Calculated properties

HSE06 gives SnPtO4 (P2/m) a calculated VBM–CBM gap of 1.8 eV.

PBEsol gives Rb₅Na₃S₄ (Pm, #6) a direction-averaged hole mass mh (harmonic mean) of 2.249 mₑ, a Voigt–Reuss–Hill shear modulus of 9.62 GPa, a VRH-averaged elastic modulus E of 24.98 GPa, a Hill-averaged Poisson ratio of 0.298 and a longitudinal sound velocity vl (polycrystalline) of 3.399 km s⁻¹.

r²SCAN+SOC predicts that Hf₂CN (Pmmn, #59) has a calculated VBM–CBM gap of 0.0 eV.

HSE06 gives Mg2HgZnTe4 (R3m) a calculated smallest direct gap of 1.361 eV.

TM predicts that LiYRhBi (F-43m) has a volume of 19 Å³ per atom.

PBEsol predicts that cobalt digermanide (Pnnm, #58) has a DOS within ~0.2 eV of EF of 0.507 states/eV per atom, a direction-averaged Drude plasma frequency of 4.479 eV and a ρ0λ averaged over transport directions of 12.99 10⁻¹⁶ Ω m².

LDA predicts that K₂CdCl₄ (C2/m, #12) (remark: doubtful: it relaxed to a cell whose proportions differ from the given one's by over 8%) has a polycrystalline shear wave velocity of 2.138 km s⁻¹ and a ΘD (elastic) of 243.6 K.

LDA gives MoSi2-type Au2Al (I4/mmm) (-0.5% biaxial strain in the (001) plane) (remark: without LO-TO splitting) a maximum zone-center phonon frequency (no LO-TO splitting) of 225 cm-1.

AM05 gives Hf₃Cu₂Zn (P4/mmm, #123) (remark: doubtful: it includes the strain energy of another functional's geometry) a formation energy of -0.1 eV atom⁻¹.

SevenNet-0+D3(BJ) (machine-learned potential) gives LiAlSn₂O₆ (R3, #146) a compression modulus of 138 GPa.

evGW0@PBEsol predicts that AgNCO (Cmcm, #63) has a calculated smallest direct gap of 3.854 eV.

PBEsol gives V₂Zn₂C (R3̄m, #166) a compression modulus of 138 GPa.